Calculated properties

Compound  Symmetry  Case  Functional  Enthalpy of solution of K [eV]  Heat of solution of potassium at its solubility limit [eV]  Change in supercell volume due to one K atom [Å³]
TaNb₂W₂  #63  isolated K solute atom  r2SCAN  6.41  6.41  7.8